DFT results

Q: What does HSE06 give for NaIn2WF8 [C2/m, #12]?
A: The calculated direct band gap is 1.00 eV.